First-principles data

## GaAlSb2 (Cm), (010) surface, 8.8 Å film
LDA results
ionization energy: 4.8 eV

## O3Sc2 (R3m), (11-20)-oriented surface, 6.8 Å thick layer
PW91 results
remark: doubtful: it includes the strain energy of another functional's geometry
E_surf: 1.1 J m⁻²